Simulation summary

compound  space group  system  theory  remark  distance from P to Se (the 4 nearest Se) [Å]
zinc-blende ZnSe  F-43m  substitutional phosphorus on the zinc site, charge +1  HSE06  from a small supercell, whose images affect the defect strongly  2.51